DFT results

formula & space group & theory & result \\
\hline
BaPd$_{2}$Ga & #166 & SevenNet-l3i5 (machine-learned potential) & shear modulus (VRH average) 16.22 GPa; polycrystalline Young's modulus (Hill) 44.52 GPa; C11 89.50 GPa; C12 49.02 GPa; C13 41.19 GPa; C33 82.02 GPa \\
TiZn$_{2}$Sb & #123 & PET-OMAD-S (machine-learned potential) & shear modulus (VRH average) 44.54 GPa; polycrystalline Young's modulus (Hill) 116.1 GPa; C11 165.8 GPa; C12 78.16 GPa; C13 68.31 GPa; C33 130.5 GPa \\
Ta3W5 & Im-3m & PET-OMAD-S (machine-learned potential) & shear modulus (VRH average) 82.06 GPa; polycrystalline Young's modulus (Hill) 221.9 GPa; C11 358.8 GPa; C12 196.1 GPa; C44 82.56 GPa; Poisson's ratio ν$_{H}$ in the Hill approximation 0.352 \\
In$_{2}$GeSTe$_{2}$ & #156 & SevenNet-0 (machine-learned potential) & shear modulus (VRH average) 11.31 GPa; polycrystalline Young's modulus (Hill) 29.97 GPa; C11 53.24 GPa; C12 27.80 GPa; C13 18.53 GPa; C33 32.87 GPa \\
Ba2HFI2 & P-4m2 & PET-MAD-S 1.6+D3(BJ) (machine-learned potential) & shear modulus (VRH average) 17.34 GPa; polycrystalline Young's modulus (Hill) 43.78 GPa; C11 57.45 GPa; C12 21.39 GPa; C13 23.11 GPa; C33 34.48 GPa \\
NbIrSi & #216 & DFT-PBEsol & shear modulus (VRH average) 88.29 GPa; polycrystalline Young's modulus (Hill) 233.7 GPa; C11 309.5 GPa; C12 176.2 GPa; C44 106.6 GPa \\
GaAlB$_{2}$AsP$_{3}$ & #6 & PET-OMat-S (machine-learned potential) & shear modulus (VRH average) 68.31 GPa; polycrystalline Young's modulus (Hill) 167.3 GPa; highest Γ-point phonon frequency of the simulation cell 706.2 cm-1; E$_{mix}$ (ref. GaAlB$_{2}$P$_{4}$ and GaAlB$_{2}$As$_{4}$, both Pm) -33.54 meV/atom; Poisson's ratio ν$_{H}$ in the Hill approximation 0.224; Vickers hardness (empirical model) 10.31 GPa \\
MnFe7 & Fm-3m & MEAM (force field) & shear modulus (VRH average) 45.57 GPa; polycrystalline Young's modulus (Hill) 125.4 GPa; C11 194.6 GPa; C12 154.9 GPa; C44 78.70 GPa; Poisson's ratio ν$_{H}$ in the Hill approximation 0.376 \\